Simulation summary

Q: What does r2SCAN+U fit to orders give for tetragonal perovskite BiCoO3?
A: The spin-wave bandwidth from exchange constants fitted to magnetic orderings is 72 meV, the paramagnetic Curie temperature θp by total-energy mapping of magnetic orders is -651 K and the magnon velocity from energy mapping is 28.5 km s⁻¹.

Q: What does r2SCAN+U+rVV10 fit to orders give for FeCl3 in R-3c, no. 167?
A: The spin-wave bandwidth from exchange constants fitted to magnetic orderings is 49 meV, the paramagnetic Curie temperature θp by total-energy mapping of magnetic orders is -574 K and the magnon velocity from energy mapping is 19.3 km s⁻¹.
As measured, FeCl3 (R-3) has a Curie-Weiss temperature of -11.5 K.

Q: What does r2SCAN+U fit to orders give for CsMnCl4 in P21/c, no. 14?
A: The spin-wave bandwidth from exchange constants fitted to magnetic orderings is 60 meV, the paramagnetic Curie temperature θp by total-energy mapping of magnetic orders is 219 K, the magnon velocity from energy mapping is 3.3 km s⁻¹ and the mean-field Néel temperature T_N from energy mapping is 239 K.

Q: What does r2SCAN+U+rVV10 fit to orders give for Cs3Fe2Cl9 in P-3m1, no. 164?
A: The spin-wave bandwidth from exchange constants fitted to magnetic orderings is 21 meV, the paramagnetic Curie temperature θp by total-energy mapping of magnetic orders is -279 K and the magnon velocity from energy mapping is 9.1 km s⁻¹.

Task: estimate the r2SCAN+U fit to orders result for LiMnO2 in Pmmn, no. 59.
Answer: spin-wave bandwidth from exchange constants fitted to magnetic orderings 45 meV, paramagnetic Curie temperature θp by total-energy mapping of magnetic orders -398 K, magnon velocity from energy mapping 21.5 km s⁻¹ and mean-field Néel temperature T_N from energy mapping 345 K

Q: What does r2SCAN+U fit to orders give for Cr2OCl2 in Fddd?
A: The spin-wave bandwidth from exchange constants fitted to magnetic orderings is 36 meV, the paramagnetic Curie temperature θp by total-energy mapping of magnetic orders is -123 K, the magnon velocity from energy mapping is 9.3 km s⁻¹ and the mean-field Néel temperature T_N from energy mapping is 221 K.

Task: estimate the r2SCAN+U fit to orders result for CsCoF4 in P4/mbm, no. 127.
Answer: spin-wave bandwidth from exchange constants fitted to magnetic orderings 53 meV, paramagnetic Curie temperature θp by total-energy mapping of magnetic orders -419 K, magnon velocity from energy mapping 21.6 km s⁻¹ and mean-field Néel temperature T_N from energy mapping 406 K

Q: What does r2SCAN+U+rVV10 fit to orders give for KCoO2 in I-42d?
A: The spin-wave bandwidth from exchange constants fitted to magnetic orderings is 149 meV, the paramagnetic Curie temperature θp by total-energy mapping of magnetic orders is -1360 K and the magnon velocity from energy mapping is 47.8 km s⁻¹.